Computed values

r2SCAN+rVV10 run on potassium lead copper bromide KPbCu₂Br₆ in P1, #1 finished: d_NN(Cu–Br) = 2.43 Å, d_NN(Pb–Br) = 2.98 Å, d_NN(K–Br) = 3.15 Å
DFT (r2SCAN) run on intermetallic YbGa₄ in C2/m, #12 finished: nearest-neighbour Ga–Ga distance = 2.43 Å, d_NN(Yb–Ga) = 3.18 Å
DFT (r2SCAN) run on radium cerium oxide Ra₂CeO₄ in Pbam, #55 finished: d_NN(Ce–O) = 2.19 Å, d_NN(Ra–O) = 2.76 Å
DFT (r2SCAN) run on intermetallic Pd₅Bi₆ in Immm, #71 finished: d_NN(Pd–Bi) = 2.87 Å
r2SCAN+U run on Ba2CmWO6 in C2/m finished: d_NN(W–O) = 1.92 Å, d_NN(Cm–O) = 2.31 Å, d_NN(Ba–O) = 2.76 Å
DFT (r2SCAN) run on V6CrSn in Pm-3 finished: nearest-neighbour V–V distance = 2.28 Å, d_NN(V–Cr) = 2.67 Å, d_NN(V–Sn) = 2.73 Å
DFT (r2SCAN) run on rubidium calcium lead fluoride RbCaPbF₇ in Cmcm, #63 finished: d_NN(Pb–F) = 2.08 Å, d_NN(Ca–F) = 2.24 Å, d_NN(Rb–F) = 2.98 Å
DFT (r2SCAN) run on intermetallic CaAuAl in P2₁/m, #11 finished: d_NN(Au–Al) = 2.62 Å, d_NN(Ca–Au) = 2.88 Å
DFT (r2SCAN) run on intermetallic LiVCoAl in F4̄3m, #216 finished: d_NN(Li–Al) = 2.48 Å, d_NN(Li–V) = 2.48 Å, d_NN(V–Co) = 2.48 Å
DFT (r2SCAN) run on intermetallic Nb₂WMo in P4/mmm, #123 finished: d_NN(Nb–Mo) = 2.79 Å, d_NN(Nb–W) = 2.80 Å
DFT (r2SCAN) run on actinium zirconium ruthenium oxide AcZrRuO₆ in P312, #149 finished: d_NN(Ru–O) = 1.96 Å, d_NN(Zr–O) = 2.09 Å, d_NN(Ac–O) = 2.53 Å
DFT (r2SCAN) run on strontium nickel rhodium antimonide SrNiRhSb₂ in P4/nmm, #129 finished: d_NN(Ni–Sb) = 2.59 Å, d_NN(Rh–Sb) = 2.62 Å, d_NN(Sr–Ni) = 3.38 Å
DFT (r2SCAN) run on intermetallic Hf₅In₂Al in I4/mmm, #139 finished: d_NN(Hf–Al) = 3.05 Å, nearest-neighbour Hf–Hf distance = 3.05 Å, nearest-neighbour In–In distance = 3.05 Å
r2SCAN+rVV10 run on calcium gold bismuth antimonide CaAu₂BiSb in P2₁/m, #11 finished: d_NN(Au–Sb) = 2.65 Å, d_NN(Au–Bi) = 2.75 Å, d_NN(Ca–Au) = 2.98 Å
DFT (r2SCAN) run on intermetallic HfIrCuSn in F4̄3m, #216 finished: d_NN(Hf–Cu) = 2.79 Å, d_NN(Ir–Sn) = 2.79 Å
r2SCAN+U run on KSrPuCl6 in P-31c finished: d_NN(Pu–Cl) = 2.74 Å, d_NN(Sr–Cl) = 2.90 Å, d_NN(K–Cl) = 3.17 Å
DFT (r2SCAN) run on intermetallic CaMg₂Rh₂ in P4/mbm, #127 finished: d_NN(Mg–Rh) = 2.69 Å, d_NN(Ca–Mg) = 2.99 Å
r2SCAN+U run on strontium calcium manganese oxide SrCaMnO₄ in I4mm, #107 finished: d_NN(Mn–O) = 1.87 Å, d_NN(Ca–O) = 2.39 Å, d_NN(Sr–O) = 2.39 Å
DFT (r2SCAN) run on CaGa6Al2 in Immm finished: nearest-neighbour Ga–Ga distance = 2.57 Å, d_NN(Ga–Al) = 2.65 Å, d_NN(Ca–Ga) = 3.07 Å
r2SCAN+rVV10 run on potassium sodium magnesium antimonide KNaMg₂Sb₂ in P4mm, #99 finished: d_NN(Mg–Sb) = 2.89 Å, d_NN(K–Sb) = 3.41 Å, d_NN(Na–Sb) = 3.47 Å
r2SCAN+rVV10 run on C₁₂H₁₈Cl₄N₂ in P1̄, #2 finished: d_NN(H–N) = 1.04 Å, d_NN(C–H) = 1.08 Å, nearest-neighbour C–C distance = 1.39 Å, d_NN(C–N) = 1.46 Å, d_NN(C–Cl) = 1.76 Å, d_NN(H–Cl) = 2.06 Å
DFT (r2SCAN) run on yttrium molybdenum boride YMo₃B₇ in Pnma, #62 finished: nearest-neighbour B–B distance = 1.75 Å, d_NN(Mo–B) = 2.23 Å, d_NN(Y–B) = 2.69 Å
r2SCAN+U+rVV10 run on rubidium manganese tin chloride Rb₃Mn₂SnCl₉ in P3̄m1, #164 finished: d_NN(Mn–Cl) = 2.50 Å, d_NN(Sn–Cl) = 2.75 Å, d_NN(Rb–Cl) = 3.62 Å
DFT (r2SCAN) run on manganese (Mn) in Cmcm, #63 finished: nearest-neighbour Mn–Mn distance = 2.62 Å